crystal  case  functional  remark  result
bare Pt(111)  one impact of a neutral 4 eV Xe atom, incident at 45° from the normal, on a line that passes 1.37 Å from Pt at the top and 0.74 Å from Pt at the top, slab at 0 K, depths below the host's highest atom, negative above it  r2SCAN molecular dynamics  one trajectory, not a mean  instantaneous separation r between the projectile and its nearest neighbour at 142.3 fs 2.27 Å; instantaneous separation r between the projectile and its nearest neighbour at 172.3 fs 2.56 Å; instantaneous separation r between the projectile and its nearest neighbour at 244.3 fs 3.30 Å; instantaneous separation r between the projectile and its nearest neighbour at 280.3 fs 3.52 Å; instantaneous separation r between the projectile and its nearest neighbour at 316.3 fs 3.87 Å; instantaneous separation r between the projectile and its nearest neighbour at 388.3 fs 4.78 Å
surface-fluorinated monoclinic HfO₂(1̄11) (F areal density 18.3 nm⁻²)  one impact of a neutral 15 eV Ar atom, target at 0 K, bombarded at normal incidence, line of incidence 1.14 Å from F (1.0 Å above the surface) and 1.30 Å from Hf (0.5 Å deep), depth zero at the highest host atom, negative on the vacuum side  r2SCAN molecular dynamics  one trajectory, not a mean  instantaneous separation r between the projectile and its nearest neighbour at 82.1 fs 2.49 Å; instantaneous separation r between the projectile and its nearest neighbour at 127.1 fs 2.79 Å; instantaneous separation r between the projectile and its nearest neighbour at 145.1 fs 2.94 Å; instantaneous separation r between the projectile and its nearest neighbour at 163.1 fs 3.04 Å; instantaneous separation r between the projectile and its nearest neighbour at 199.1 fs 3.60 Å
initially clean buckled-dimer Si(100)-p(2×2) with 13.5 F atoms added per nm²  one impact of a neutral 25 eV Ar atom, target at 0 K, bombarded at normal incidence, line of incidence 0.72 Å from F (1.0 Å above the surface) and 1.81 Å from Si (0.2 Å deep), depth zero at the highest host atom, negative on the vacuum side  r2SCAN molecular dynamics  one trajectory, not a mean  instantaneous separation r between the projectile and its nearest neighbour at 1.2 fs 3.25 Å; instantaneous separation r between the projectile and its nearest neighbour at 7.1 fs 2.62 Å; instantaneous separation r between the projectile and its nearest neighbour at 13.1 fs 2.02 Å; instantaneous separation r between the projectile and its nearest neighbour at 19.6 fs 1.60 Å; instantaneous separation r between the projectile and its nearest neighbour at 21.1 fs 1.58 Å; instantaneous separation r between the projectile and its nearest neighbour at 30.2 fs 1.87 Å
W(100) without adsorbates  one impact of a neutral 15 eV He atom, normally incident, aimed 1.21 Å from one top-layer W atom and 1.58 Å from another, substrate temperature 0 K, depths relative to the highest substrate atom, negative above it  r2SCAN molecular dynamics  one trajectory, not a mean  instantaneous separation r between the projectile and its nearest neighbour at 0.5 fs 3.49 Å; instantaneous separation r between the projectile and its nearest neighbour at 2.9 fs 2.89 Å; instantaneous separation r between the projectile and its nearest neighbour at 5.4 fs 2.31 Å; instantaneous separation r between the projectile and its nearest neighbour at 7.8 fs 1.79 Å; instantaneous separation r between the projectile and its nearest neighbour at 10.5 fs 1.40 Å; instantaneous separation r between the projectile and its nearest neighbour at 14 fs 1.36 Å